{"formula": "monoclinic BaCoGaN2", "sg": "#4", "xc": "r2SCAN meta-GGA", "E_f [eV per atom]": -0.49}
{"formula": "orthorhombic AgF2", "sg": "#33", "xc": "r2SCAN meta-GGA", "E_f [eV per atom]": -1.33, "experiment": "AgF2 (Pbca): formation enthalpy -86 kcal/mol (298 K)"}
{"formula": "Ge2B2O7", "sg": "P-1", "xc": "r2SCAN meta-GGA", "E_f [eV per atom]": -2.04}
{"formula": "rhombohedral Ce2Co3Al", "sg": "#166", "xc": "r2SCAN meta-GGA", "E_f [eV per atom]": -0.18}
{"formula": "orthorhombic AuAlSi2", "sg": "#44", "xc": "r2SCAN meta-GGA", "E_f [eV per atom]": 0.07}
{"formula": "Y2Zn2Se5", "sg": "C2/m", "xc": "r2SCAN+rVV10", "E_f [eV per atom]": -1.53}
{"formula": "rhombohedral Sr5Ca2Hf7(BO3)14", "sg": "#146", "xc": "PBE0", "E_f [eV per atom]": -3.09}
{"formula": "orthorhombic Ba2TiSiP4", "sg": "#70", "xc": "r2SCAN meta-GGA", "E_f [eV per atom]": -1.05}
{"formula": "BaSnSb2S6", "sg": "P21/m", "xc": "r2SCAN meta-GGA", "E_f [eV per atom]": -0.77}
{"formula": "orthorhombic Mo4Ir5Ge", "sg": "#26", "xc": "r2SCAN meta-GGA", "E_f [eV per atom]": -0.29}
{"formula": "monoclinic In2CrTe6", "sg": "#15", "xc": "r2SCAN+rVV10", "E_f [eV per atom]": -0.30}
{"formula": "monoclinic LaIn3O6", "sg": "#14", "xc": "r2SCAN meta-GGA", "E_f [eV per atom]": -2.30}
{"formula": "orthorhombic CuHfVO5", "sg": "#62", "xc": "r2SCAN meta-GGA", "E_f [eV per atom]": -2.56}
{"formula": "monoclinic Sm2MoO6", "sg": "#15", "xc": "r2SCANh", "E_f [eV per atom]": -3.18}
{"formula": "fcc Ga", "xc": "r2SCAN meta-GGA", "E_f [eV per atom]": 0.14}
{"formula": "Ca12La3SmO14", "sg": "P4mm", "xc": "r2SCAN meta-GGA", "E_f [eV per atom]": -2.96}
{"formula": "orthorhombic Ca5Bi6NiO12Cl6", "sg": "#38", "xc": "r2SCAN+rVV10", "E_f [eV per atom]": -2.11}
{"formula": "triclinic Sr2MgAlN3", "sg": "#2", "xc": "r2SCAN meta-GGA", "E_f [eV per atom]": -1.06}
{"formula": "monoclinic Cu2HfO3", "sg": "#5", "xc": "r2SCAN meta-GGA", "E_f [eV per atom]": -2.07}
{"formula": "trigonal VCoP2", "sg": "#164", "case": "NM calculation", "xc": "r2SCAN meta-GGA", "E_f [eV per atom]": -0.67}
{"formula": "monoclinic AuGaHfO3", "sg": "#14", "xc": "r2SCAN meta-GGA", "E_f [eV per atom]": -2.45}
{"formula": "anatase-type ZrO2", "xc": "r2SCAN+U", "E_f [eV per atom]": -3.79, "experiment": "ZrO2 (baddeleyite, P21/c): formation enthalpy -258.2 kcal/mol"}
{"formula": "triclinic Au5Ge2As3", "sg": "#2", "xc": "r2SCAN+rVV10", "E_f [eV per atom]": -0.05}
{"formula": "monoclinic CaAgSe2", "sg": "#12", "xc": "r2SCAN meta-GGA", "E_f [eV per atom]": -1.12}
{"formula": "monoclinic WMo3N6", "sg": "#12", "xc": "r2SCAN meta-GGA", "E_f [eV per atom]": -0.56}
{"formula": "tetragonal SrCaFe3RuSi4", "sg": "#129", "xc": "DFT (PBEsol)", "E_f [eV per atom]": -0.50}
{"formula": "hexagonal ScAlO3", "sg": "#185", "xc": "r2SCAN+U", "E_f [eV per atom]": -3.66}
{"formula": "orthorhombic Ta2MnB4", "sg": "#71", "xc": "r2SCAN meta-GGA", "E_f [eV per atom]": -0.58}
{"formula": "triclinic SnNb2O5", "sg": "#2", "xc": "r2SCAN+rVV10", "E_f [eV per atom]": -2.50}
{"formula": "orthorhombic Cs2CuGaI6", "sg": "#44", "xc": "r2SCAN+rVV10", "E_f [eV per atom]": -0.98}
{"formula": "tetragonal MgCdSe2", "sg": "#122", "xc": "HSE06 hybrid DFT", "E_f [eV per atom]": -1.08}
{"formula": "rhombohedral Mn2HfF12", "sg": "#148", "xc": "r2SCAN+U", "E_f [eV per atom]": -2.93}